amorphous SiO2 with 4.1×10¹⁴ OH/cm², reaction O-H* + GeH4 → O-GeH3* + H2, 1.45 nm² supercell | r2SCAN+rVV10 (remark: one patch of a glass that a learned potential made; the slab has a lower form) | length of the new Ge-O bond in the product 1.81 Å
Co(0001) (clean surface), surface Co atom (bonded to 9 Co, and to Cl of the adsorbate; 0.1 Å above the adsorbate-free surface's top heavy atom; one of 3 alike) beside reacted AlMe2Cl (split into CH3Al (on Co), CH3 (on Co) and Cl (on Co)), surface concentration Γ = 1.19 nm⁻² | r2SCAN on r2SCAN+rVV10 geometries (remark: other products may be lower) | Bader charge of Co (ground state) 0.12 e | Bader charge of Co (with the core hole, counting its charge) 0.00 e | local spin moment of Co (ground state) 1.85 μB | local spin moment of Co (with the core hole) 0.52 μB | range of the initial-state Co 2p3/2 shifts over the like atoms (highest less lowest) 0.08 eV
Cl-substituted monolayer MoS2 with 1.4 S atoms per nm² replaced, reaction S(surface) + HCl(g) + 1/2 H2(g) → Cl(surface) + H2S(g), 1.40 nm² surface cell | HSE06//r2SCAN+rVV10 (remark: not checked against measurements) | mean reaction energy (from zero up to this coverage) 1.72 eV
bare Ru(0001), reaction Ru(dmbd)(CO)3 → C9H9O3Ru* + H* (by C-H scission; Ru(dmbd)(CO)3 = tricarbonyl(2,3-dimethylbutadiene)ruthenium) at a full inhibitor layer of pyridine (bound by pyridine → pyridine*; 2.5 per nm²), 1.57 nm² cell | r2SCAN+rVV10 (remark: not checked against measurements) | transition-state energy (relative to the separated reactants) 1.13 eV | activation barrier (from the adsorbed state) 1.90 eV | shift of the transition-state energy by the inhibitor (inhibited less uninhibited surface, each at its best site) 4.99 eV | reaction energy (from the separated reactants to the adsorbed products) 0.53 eV